DFT results

## alpha-Mg3As2
r²SCAN results
r2SCAN high-frequency relative permittivity: 7.07

## intermetallic VWNi2 (space group Pm)
r²SCAN results
remark: the magnetic order is undecided
total magnetic moment per atom: 0.0 μ_B/atom

## Sr3AlWN5 (strontium aluminum tungsten nitride) (space group Cmcm)
r²SCAN results
mean atomic volume: 19 Å^3/atom

## intermetallic MgFeAl2 (space group Cmcm)
r²SCAN results
density ρ: 3.45 g/cm^3
decomposition energy ΔEd (compound minus competing phases): 181 meV per atom
atomization energy per atom: 3.40 eV per atom
N(EF): 0.43 per eV per atom

## La3NiO4 (lanthanum nickel oxide) (space group R-3m)
r²SCAN results
total magnetic moment per atom: 0.0 μ_B/atom

## Ta2TcO7 (space group I-4m2)
r²SCAN results
modulus of rigidity: 66 GPa
modulus of elasticity: 180 GPa

## SnGe2 (tin germanide) (space group P-3)
r²SCAN results
mean atomic volume: 27 Å^3/atom

## V2O3 (vanadium oxide) (space group P-1)
r2SCAN+U results
ΔHf: -2.5 eV per atom
lab value: V2O3 (hexagonal, R-3c): formation enthalpy -1218.8 kJ/mol (298 K)